Computed values

[DFT (PBEsol)] PdLa2As2 (P63/mmc, No. 194), at a pressure of 0.5 GPa: reflectance R at λ = 589 nm = 38.55 %, index of refraction at 589 nm = 3.470, imaginary refractive index (589 nm) = 1.614, index of refraction at 193 nm = 1.702, imaginary refractive index (193 nm) = 2.300
[DFT (PBEsol)] GaAl4N4As (I-4m2, No. 119): reflectance R at λ = 589 nm = 8.486 %, index of refraction at 589 nm = 1.789, imaginary refractive index (589 nm) = 0.202, index of refraction at 193 nm = 2.173, imaginary refractive index (193 nm) = 2.130